{"formula": "N2O* dissociating to N2* + O* on Ru(0001) at 1.9 chd/nm²", "case": "1.59 nm² cell, chd: 1,3-cyclohexadiene", "xc": "rev-vdW-DF2", "remark": "this method missed its lab check on clean surfaces' barriers", "reaction barrier measured from the adsorbed reactant [eV]": 0.21, "reverse E_a relative to isolated adsorbed products [eV]": 2.84, "E_TS relative to the gas-phase reactant [eV]": -1.39}
{"formula": "the reaction Ir(cod)(Cp)* → Ir(cyclo[CCHCHCHCH])(cod)* + H* on Ir(100)", "case": "cod: 1,5-cyclooctadiene", "xc": "r²SCAN+rVV10//rev-vdW-DF2", "remark": "the same calculation in rev-vdW-DF2 missed its lab check", "reaction barrier measured from the adsorbed reactant [eV]": 0.45, "E_TS relative to the gas-phase reactant [eV]": -1.76}
{"formula": "the reaction RhCl(PF3)2* → RhCl(PF3)* + PF3* on Rh(211) precovered with 7.9 O per nm²", "case": "1.78 nm² cell", "xc": "optB88-vdW//rev-vdW-DF2", "remark": "the same calculation in rev-vdW-DF2 missed its lab check on clean surfaces' barriers; the surface itself rearranges; the layer rearranges into a higher form than its reference, and a lower one may exist; it may split as it lands; the barrier may be far too high, as the path may not begin at the reactant's lowest pose", "reaction barrier measured from the adsorbed reactant [eV]": 0.44}
{"formula": "the reaction MoH2(EtCp)2* → MoH2(cyclo[C(CH2CH2)CHCHCHCH])(EtCp)* + H* on Mo(110) precovered with 1.7 (EtCp) per nm²", "case": "1.75 nm² cell", "xc": "optB88-vdW//rev-vdW-DF2", "remark": "the same calculation in rev-vdW-DF2 missed its lab check on clean surfaces' barriers; an adsorbate's ring lies on the surface, and has nearly left its metal", "reaction barrier measured from the adsorbed reactant [eV]": 1.33}